DFT results

* wurtzite AlN in P63mc, Zr on Al's site next to interstitial N, in its lowest form at each charge: DFT-HSE06 (remark: not checked against measurements) formation enthalpy change ΔHf of the defect (q = +1, EF = E_VBM) at +1.5% hydrostatic volumetric strain -355 meV, formation energy at +2% (001) biaxial strain relative to the unstrained crystal, charge state +1, Fermi level at the valence band maximum -759 meV, ΔE_form (-1% strain, uniaxial stress ∥ [100], q = +1, EF at VBM, most stable orientation) 62 meV, ΔE_form (+1% strain, uniaxial stress ∥ [100], q = +1, EF at VBM, most stable orientation) -176 meV